DFT results

At the r²SCAN+rVV10 level, the BaSn2O2(OH)2(001) surface [P21/m, #11] (top layer Sn, then Sn and H, from the bulk band edges) shows a VBM depth below vacuum of 5.38 eV.

At the r²SCAN on a learned potential's paths level, gold hopping between interstitial positions in SrAu3Ge [P4/nmm, #129] (path: the easiest) shows a migration energy ΔEm of 0.08 eV.

At the r2SCAN level, the Ba2V2Te2O11(100) surface [P21/m, #11] (top layer O (out of VO), then O, V (out of VO) and O, from the bulk band edges) shows an EA of 4.67 eV.

At the r2SCAN level, a neutral barium-site vacancy in Ba2Zn2F9 [Pnma, #62] (site 4c at 0.04 0.25 0.22, Ba-rich) shows a ΔEf of 13.66 eV.